Computed values

* monoclinic O4 Se1 Ti1 [C2/c]: r²SCAN+D4 magnetic moment 0.0 μB per atom
* ZnPdO3 [R3c]: HSE06 calculated band gap 1.7 eV
* cubic dinickel orthosilicate (Ni2SiO4) [Fd-3m], temperature: 300: r²SCAN+U (remark: without scattering by spins) lattice thermal conductivity in its best direction at 300 K by the Boltzmann equation in r2SCAN+U 28.06 W/(m K), mean lattice thermal conductivity with one isotope of each element at 300 K by the Boltzmann equation in r2SCAN+U 28.81 W/(m K), lattice thermal conductivity along a at 300 K by the Boltzmann equation in r2SCAN+U 28.06 W/(m K), lattice thermal conductivity along b at 300 K by the Boltzmann equation in r2SCAN+U 28.06 W/(m K), lattice thermal conductivity along c at 300 K by the Boltzmann equation in r2SCAN+U 28.06 W/(m K)
* monoclinic Nb2 Si1 Te4 [P2_1/c], temperature: 300, mass of: Si, mass: 118.7: Boltzmann equation in r²SCAN+rVV10, with Si's mass set to 118.7 share of the lattice thermal conductivity that is tunnelling between modes at 300 K by the Boltzmann equation in r2SCAN, with one element's mass changed 0.96 %, share of the heat-carrying phonons' scattering that is by four-phonon collisions at 300 K by the Boltzmann equation in r2SCAN, with one element's mass changed 2.4 %, free path beyond which half of the heat is carried at 300 K by the Boltzmann equation in r2SCAN, with one element's mass changed 93.2 nm, lattice thermal conductivity along a at 300 K by the Boltzmann equation in r2SCAN, with one element's mass changed 2.59 W/(m K), lattice thermal conductivity along b at 300 K by the Boltzmann equation in r2SCAN, with one element's mass changed 13.16 W/(m K), lattice thermal conductivity along c at 300 K by the Boltzmann equation in r2SCAN, with one element's mass changed 14.94 W/(m K)